When monoclinic (P21/c) Hf0.5Zr0.5O2 with Ca on 3.12% of the cation sites and compensating vacancies on 1.56% of the O sites (stress-free, one quasi-random Zr16Hf15CaO63 cell) is calculated with LDA (remark: not checked against measurements), the energy relative to the polar orthorhombic Pca2_1 phase is -36.7 meV per formula unit.
We ran r2SCAN on the (100) face of NaCl in #225 (16.8 Å slab model cleaved across an interlayer gap of 2.80 Å, relaxed with (1×1) periodicity, each face ending in Na and Cl, Na atom 0.09 Å deeper than the atom nearest the vacuum) and found that its atomic displacement along the outward surface normal from the bulk-truncated position is -0.03 Å, its in-plane displacement from the bulk position is 0.00 Å, its net Bader charge is 0.88 e and its nearest Na–Cl separation is 2.762 Å.